DFT results

RuCoPtPd (Pmmm), on the lattice of FeCoPtPd / LDA / density of states N(E) averaged over approximately EF ± 0.2 eV: 1.560 states/eV per atom / average band velocity magnitude at EF: 3.101 10⁵ m/s / near-EF spin polarization: -12.00 % / max. atomic spin moment ms: 1.170 Bohr magnetons
RuCoSi (No. 129), +1.5% biaxial strain in the (001) plane / r²SCAN / density of states N(E) averaged over approximately EF ± 0.2 eV: 0.751 states/eV per atom / near-EF spin polarization: 7.59 % / max. atomic spin moment ms: 0.928 Bohr magnetons
LaPtGe (No. 194) / PBEsol / density of states N(E) averaged over approximately EF ± 0.2 eV: 0.962 states/eV per atom
Zr2Sn (No. 194) / HSE06 / density of states N(E) averaged over approximately EF ± 0.2 eV: 0.224 states/eV per atom
MnP-type palladium monogermanide (No. 62) / mBEEF / density of states N(E) averaged over approximately EF ± 0.2 eV: 0.226 states/eV per atom
Pd7In (No. 139), -4.5% uniaxial strain along [001] / PBEsol / density of states N(E) averaged over approximately EF ± 0.2 eV: 1.283 states/eV per atom / applied uniaxial stress (σ > 0 for tension): -3.045 GPa
Hf2InP (P63/mmc) / LDA (VWN) / density of states N(E) averaged over approximately EF ± 0.2 eV: 0.304 states/eV per atom
GaIn3N2Sb2 (No. 6) / OFR2 (remark: doubtful: the average over energy may be far from the value at the Fermi level itself, and can even change the other way) / density of states N(E) averaged over approximately EF ± 0.2 eV: 0.293 states/eV per atom
NbPtCu4 (No. 216), +3.6% biaxial strain in the (001) plane / MS2 / density of states N(E) averaged over approximately EF ± 0.2 eV: 0.598 states/eV per atom
Ni3Cu7 (No. 12), +3% biaxial strain in the (010) plane / BEEF-vdW / density of states N(E) averaged over approximately EF ± 0.2 eV: 0.595 states/eV per atom
Ti4Al3 (No. 191), +1% uniaxial strain along [11-20] / OFR2 / density of states N(E) averaged over approximately EF ± 0.2 eV: 0.567 states/eV per atom
SrMg6Al2 (No. 123), -0.75% biaxial strain in the (001) plane / LDA (remark: doubtful) / density of states N(E) averaged over approximately EF ± 0.2 eV: 0.398 states/eV per atom